{"compound": "isolated Na adatom on clean anatase TiO2(101)", "method": "r2SCAN+rVV10", "shortest interatomic distance to O at the top of the lowest hopping barrier [angstrom]": 2.16, "Δz from the clean surface's topmost atom, at the saddle point of the hop with the lowest activation energy [angstrom]": 1.44, "atoms-in-molecules (AIM) charge at the saddle point of the minimum-barrier hop [e]": 0.93, "magnitude of the adatom's Hirshfeld magnetic moment (spin only) at the easiest hop's transition state [Bohr magnetons]": 0.00}
{"compound": "single Y adatom on TiN(111) with 1 ML of O occupying the sites of the next N layer", "method": "r2SCAN+rVV10", "remark": "an idealized termination", "nearest-neighbor O distance at the lowest-energy site [angstrom]": 2.07, "perpendicular height over the clean surface's highest atom, in the most favorable site [angstrom]": 1.41, "Bader charge at the preferred adsorption site [e]": 2.08, "adatom local spin magnetic moment, magnitude, by Hirshfeld analysis at the energetically most favorable site [Bohr magnetons]": 0.00}